Computed values

When a neutral sulfur vacancy (VS) (site 5 of 5) in TaZr2Hf2S10 (P-3m1) (45-site supercell) is calculated with DFT (r2SCAN), the DOS within ~0.4 eV of E_F is 0.353 states/eV per atom.
We ran TM on niobium on the tantalum site (NbTa) (12-fold site) in Ta3B4 (Immm) (1 in every 15 substituted) and found that its DOS within ~0.4 eV of E_F is 0.274 states/eV per atom.
We ran vdW-DF2 on Pt2Al3 (P-3m1) and found that its DOS within ~0.4 eV of E_F is 0.190 states/eV per atom.
We ran r2SCAN+SOC on a neutral iridium vacancy (VIr) (10-fold site) in Ir3Y5 (Cc) (32-site supercell) and found that its DOS within ~0.4 eV of E_F is 0.703 states/eV per atom.
When a neutral gold vacancy (VAu) in GaZnAuTi (Pmmm) (32-site supercell) is calculated with HISS, the DOS within ~0.4 eV of E_F is 0.454 states/eV per atom.
We ran hybrid DFT (HSE06) on a neutral scandium vacancy (VSc) (next to 1 Au, 3 S and 2 Se) in AuSc4SeS2 (P2/m) (32-site supercell) and found that its DOS within ~0.4 eV of E_F is 0.416 states/eV per atom.
We ran r2SCAN+SOC on a neutral Au vacancy in AuCu5 (Cmmm) (36-atom cell) and found that its DOS within ~0.4 eV of E_F is 0.296 states/eV per atom.
We ran HSEsol on bismuth on the tin site (BiSn) in Pt4SnSe10 (P-3m1) (1 in every 4 substituted) and found that its DOS within ~0.4 eV of E_F is 0.105 states/eV per atom.
When Hf3Fe2In3 (P31m) is calculated with hybrid DFT (HSE06), the DOS within ~0.4 eV of E_F is 0.552 states/eV per atom.
When CdLa3O4 (Pm-3m) is calculated with hybrid DFT (HSE06), the DOS within ~0.4 eV of E_F is 0.294 states/eV per atom.
When chlorine on the sulfur site (ClS) (next to 3 Mo) in Mo3NbS4Se4 (Pmm2) (1 in every 16 substituted) is calculated with rVV10, the DOS within ~0.4 eV of E_F is 0.303 states/eV per atom.
When a neutral nitrogen vacancy (VN) (site 3 of 3) in MoW7N8 (P2) (32-site supercell) is calculated with DFT (PBEsol), the DOS within ~0.4 eV of E_F is 0.448 states/eV per atom.
When Al4CuNiPt2 (P4mm) is calculated with DFT (PBEsol), the DOS within ~0.4 eV of E_F is 0.325 states/eV per atom.
When lithium on the indium site (LiIn) (4-fold site) in In7Pt3 (Im-3m) (1 in every 28 substituted) is calculated with hybrid DFT (HSE06), the DOS within ~0.4 eV of E_F is 0.229 states/eV per atom.
We ran hybrid DFT (HSE06) on zirconium on the yttrium site (ZrY) (8-fold site) in Y5Ge3 (P63/mcm) (1 in every 20 substituted) and found that its DOS within ~0.4 eV of E_F is 0.447 states/eV per atom.
We ran r2SCAN+D3(BJ) on LiGe2As3 (Imm2) and found that its DOS within ~0.4 eV of E_F is 0.070 states/eV per atom.